First-principles data

Crystal & System & Method & Remark & Result \\
\hline
a-In–Ga–Zn–O with cation ratio In:Ga:Zn = 3:1:1 & In atom (neighbours O at 2.04, 2.07, 2.12 and 2.14 Å; nearest metal In at 3.26 Å; 2.08 Å from the defect) with the most spin in its sphere at an O vacancy (charge +1; the missing O was bonded to 3 In; nearest metals In at 2.1 Å, In at 2.1 Å, In at 2.1 Å, Ga at 3.5 Å and In at 3.8 Å) & LAK on r2SCAN geometries & not checked against measurements; a learned potential made the glass; the isotropic part lacks core polarization; this form is never the stable one in HSE06 & isotropic part of the ¹¹⁵In hyperfine tensor 1148 MHz; weakest principal hyperfine coupling to the indium-115 nucleus 1098 MHz; A$_{mid}$(¹¹⁵In) (hyperfine principal value of intermediate magnitude) 1105 MHz; principal value of A(¹¹⁵In) with the largest magnitude 1241 MHz \\
Al substituting for W at the (112)[1-10] symmetric tilt grain boundary in C11b WSi2 & one solute atom per 0.82 nm² & RPBE & not checked against measurements & solute segregation energy to the energetically preferred site from a substitutional site in bulk WSi$_2$ (negative if bound) -1.47 eV \\
vitreous InGaZnO$_4$ & one H2O molecule, most stable location in one simulation box, center-to-nearest-atom distance in undisturbed glass: 2.07 Å, shortest contact: H···O 1.62 Å & r2SCAN on r2SCAN+rVV10 geometries & not checked against measurements; a learned potential made the glass; for the intact gas, which may also react with the glass & gas insertion energy E$_{ins}$ (w.r.t. the free gas, negative for binding) -0.66 eV \\
2×1-reconstructed Si(001), otherwise Br-terminated & reaction AsH3(g) → AsH2* + H* (dissociative adsorption) at the two atoms of one dimer (bare Si and bare Si), 2.36 nm² surface cell & RPBE//r2SCAN+rVV10 & r2SCAN+rVV10 missed its lab check on barriers & E$_a$ from the adsorbed state 0.48 eV; E$_{TS}$ relative to separated reactants 0.07 eV; reverse reaction barrier 1.86 eV \\
SiH2SiH2 adsorbed on Si-terminated TaSi2(10-12) & - & optB88-vdW//rev-vdW-DF2 & the same calculation in rev-vdW-DF2 missed its lab check; an adsorbate has partly split & formation energy ΔE$_f$ with respect to gaseous SiH$_4$ and H$_2$ -1.26 eV \\
the reaction ring-C6* → chain-C6* on Mo(110) & chain-C6: a chain of bare carbon atoms, ring-C6: a ring of bare carbon atoms & harmonic transition-state theory on r2SCAN+rVV10//rev-vdW-DF2 & the same calculation in rev-vdW-DF2 missed its lab check on barriers; the saddle has no imaginary mode on a rigid slab; the barrier may be too low, as DFT didn't follow the whole path & log10(k$_f$/s⁻¹) at 200 °C 5.3; log10(k$_f$/s⁻¹) at 300 °C 6.7; log10(k$_f$/s⁻¹) at 400 °C 7.7; log10(k$_{rev}$/s⁻¹) at 300 °C -4.9 \\
low quartz (SiO$_2$) & F–F defect pair (FO–FO), charge +1, spin 1/2, about C1 symmetry, nucleus: O with 2 Si at 1.60 to 1.63 Å, 1.6 Å from the atom with the most spin & hybrid DFT (HSE06) & this charge is never the stable one & ¹⁷O A-tensor eigenvalue of smallest magnitude -42.8 MHz; ¹⁷O principal hyperfine coupling constant (middle by magnitude) -43.4 MHz; ¹⁷O HFC principal value A$_{ii}$ (greatest in magnitude) -58.0 MHz; core contribution to the ¹⁷O Fermi contact term 2.84 MHz \\
a-In–Ga–Zn–O with cation ratio In:Ga:Zn = 10:1:1 & O atom (of a hydroxyl; neighbours In at 2.12 Å (which has 6 O), In at 2.27 Å (5 O), In at 2.31 Å (6 O); H at 1.002 Å; 1.0 Å from the defect) at interstitial H (charge +1; as a hydroxyl; nearest metals In at 2.7 Å, In at 2.7 Å, In at 2.8 Å, In at 2.8 Å and In at 2.9 Å) & DFT (r2SCAN) & such values missed their lab check; a learned potential made the glass & oxygen-17 quadrupolar coupling C_Q -3.96 MHz; quadrupole asymmetry parameter η 0.30 \\